{"formula": "a single Ru adatom on Ta(110) with Ru in a quarter of its top layer", "xc": "r²SCAN+rVV10", "remark": "the added element's arrangement is assumed", "closest Ta separation at the energetically most favourable adsorption site [Å]": 2.41, "perpendicular height over the clean surface's highest atom, in the most favorable site [Å]": 1.69, "net atomic charge from Bader analysis at the most stable site [e]": -0.87, "size of the adatom's Hirshfeld spin moment at its lowest-energy binding site [μ_B]": 0.00}